Simulation summary

[AM05] InVO2S2 (Cmmm), on the lattice of InTaO2S2: calculated E_gap = 0.00 eV
[HSE06@PBE] Ta2LuYO8 (P2, #3): calculated E_gap = 6.04 eV
[DFT-LDA] cubic perovskite VSrO3, treated as non-magnetic: calculated E_gap = 0.00 eV
[WC] HfSe2, two-dimensional structure: calculated E_gap = 0.56 eV